Simulation summary

1. CuNb2Sb3 (space group P-4m2): GGA-PBEsol (remark: without LO-TO splitting) top zone-centre optical mode 229 cm-1
2. HfScAl (space group P63/mmc): MACE-MPA-0 (machine-learned potential) (remark: without LO-TO splitting) top zone-centre optical mode 283 cm-1
3. NiMoCl6 (space group R-3): HSE (remark: without LO-TO splitting) top zone-centre optical mode 354 cm-1
4. CaPbSn2O6 (space group Pmm2): SevenNet-l3i5 (machine-learned potential) (remark: without LO-TO splitting) top zone-centre optical mode 711 cm-1
5. Ni4Ag (space group I4/m): SevenNet-l3i5 (machine-learned potential) (remark: without LO-TO splitting) top zone-centre optical mode 245 cm-1
6. ZrSi4C5 (space group R3m): MACE-MPA-0 (machine-learned potential) (remark: without LO-TO splitting) top zone-centre optical mode 812 cm-1
7. RuCuAl2 (space group P4/mmm): WC (remark: without LO-TO splitting) top zone-centre optical mode 416 cm-1
8. Hf3Zr3AgSb2 (space group P-62m): PET-OMat-S (machine-learned potential) (remark: without LO-TO splitting) top zone-centre optical mode 196 cm-1
9. YLuIn2Al4 (space group P4/mmm): r²SCAN (remark: without LO-TO splitting) top zone-centre optical mode 274 cm-1
10. HgZnS2 (space group P63mc): LDA (remark: without LO-TO splitting) top zone-centre optical mode 344 cm-1
11. RbAgSiH6 (space group P312): SevenNet-0+D3(BJ) (machine-learned potential) (remark: without LO-TO splitting) top zone-centre optical mode 1601 cm-1
12. ZrNbAg12Sb2 (space group I4/mmm): PET-OMat-S (machine-learned potential) (remark: without LO-TO splitting) top zone-centre optical mode 166 cm-1
13. BeMg3S2Se2 (space group R3m): GGA-PBEsol (remark: without LO-TO splitting) top zone-centre optical mode 582 cm-1
14. Ga2Al4N5As (space group P3m1): PET-OMat-S (machine-learned potential) (remark: without LO-TO splitting) top zone-centre optical mode 774 cm-1
15. GaCuSO (space group R3m): MACE-MPA-0 (machine-learned potential) (remark: without LO-TO splitting) top zone-centre optical mode 575 cm-1
16. Cu4CdAl (space group C2/m): r²SCAN (remark: without LO-TO splitting) top zone-centre optical mode 299 cm-1